According to r2SCAN, Br diffusing interstitially in titanium monoaluminide (P4/mmm, tetragonal) (at the highest saddle for diffusion in three dimensions, Br next to 3 Al and 3 Ti, host Al/Ti displaced off the lattice sites) (remark: run without spin, though r2SCAN would give the crystal moments) has an energy ħω of the lower of the two Br modes transverse to the diffusion path (frozen lattice) of 20 meV and an upper local-mode energy ħω_⊥ of bromine transverse to the path (frozen host) of 39 meV. According to r2SCAN on r2SCAN+rVV10 geometries, a C atom (bonded to 3 H and C; one of 2 alike) of intact adsorbed Ru(EtCp)2 on bare cubic TaN(100), distorted (coverage 0.65 per nm²) (remark: the thin slab distorts; the surface is metastable, as it has a lower form; a lower magnetic state wasn't used; partly dissociated, with a bond stretched by over 18%; a bond of the surface opens; the hole is probably overscreened in this small cell; a charge-transfer final state, so the main line may lie higher) has a QTAIM charge of C in the presence of the core hole, including the hole's charge of -1.11 e and a core-hole-induced increase in the adsorbate's Bader electron count (overestimates CT) of 0.66. According to r2SCAN, Sc substituting for Al (Sc_Al) in rhodium aluminide (Pm-3m, cubic) (remark: not checked against measurements) has a solution energy of Sc relative to bulk Sc and bulk Al of 0.10 eV. At the HSE06 on r2SCAN geometries level, an O atom (bonded to 2 In and 1 Ga at 1.81 to 2.17 Å) in amorphous InGaZnO_x (In/Ga/Zn molar ratio 3/2/1) (defect-free, quenched sample 7) (remark: such values missed their lab check; a learned potential made the glass) shows a ¹⁷O quadrupolar coupling constant C_Q of 5.87 MHz. At the HSE06 level, Hg on Zr's site in monoclinic ZrO2 (P21/c) (charge -1, spin 1/2, about C1 symmetry, nucleus: Zr with 7 O at 2.01 to 2.33 Å, 4.67 Å from the atom with the most spin) (remark: this charge is never the stable one; the isotropic part is numerically unsure by about 3 MHz; the isotropic part lacks core polarization) shows a smallest-magnitude principal value of the ⁹¹Zr hyperfine tensor of -13.0 MHz, a ⁹¹Zr hyperfine interaction tensor eigenvalue of second-largest magnitude of -13.6 MHz and a zirconium-91 principal hyperfine coupling (largest in magnitude) of -21.8 MHz. According to binary-encounter-Bethe (BEB) theory on Hartree-Fock orbitals with an ωB97M-V threshold, gaseous SbCl2(OSiMe3) (name: dichloro(trimethylsiloxo)antimony) (remark: not checked against measurements) has an electron-impact total ionization cross section (TICS) at 12 eV of 0.616 Å², an electron-impact total ionization cross section (TICS) at 15 eV of 2.68 Å², an electron-impact total ionization cross section (TICS) at 20 eV of 8.17 Å², an electron-impact total ionization cross section (TICS) at 30 eV of 15.7 Å², an electron-impact total ionization cross section (TICS) at 50 eV of 21.8 Å² and an electron-impact total ionization cross section (TICS) at 70 eV of 23.0 Å². At the r2SCAN level, interstitial N2 in amorphous Ga-Zn-O (Ga:Zn = 2:1) (at a site beside a void where it rests at charge 0 as an N2 molecule, with N bonded to no metal, and N bonded to no metal, Fermi level at the conduction band minimum, against N2 gas) (remark: a learned potential made the glass; not checked against measurements; without dispersion; one site in one model) shows a defect formation energy E^f[X^q] for q = 0 of 0.69 eV. According to HSE06 on r2SCAN geometries, a Zn atom (neighbours O at 1.94, 2.00 and 2.01 Å; H at 1.66 Å; nearest metal Zn at 2.95 Å; 1.66 Å from the defect) at interstitial H (charge -1; as H on metal; nearest metals Zn at 1.7 Å, Zn at 1.8 Å, Zn at 2.9 Å, Zn at 2.9 Å and In at 3.1 Å) in amorphous InGaZnO_x (In/Ga/Zn molar ratio 5/1/6) (remark: such values missed their lab check; a learned potential made the glass; usually not the lowest form at this charge) has a zinc-67 quadrupolar coupling C_Q of 9.6 MHz and an electric field gradient asymmetry parameter of 0.44.